Computed values

With PBEsol, with HSE06's band energies, we obtain for β-SiC a CB valley factor of 3.4.